the thermal ALD recipe for Ru on Ru(0001) that doses Ru(acac)2(CO)2, O3 and H2 in that order (doses: 10 Pa for 2 s then 100 Pa for 10 s then 100 Pa for 10 s, with 5 s purges, acac: acetylacetonate) was studied in a mean-field microkinetic model on r2SCAN+rVV10//rev-vdW-DF2 (worse than guessing on published processes) (remark: this model missed its lab check; the model has no sink for the precursor's carbon, so any that stays limits growth; no growth of Ru, with solid RuO2 favoured; that may be false, as this functional puts deposition too far uphill), where its net Ru growth per cycle (100 °C) equals 0.00 atoms/nm².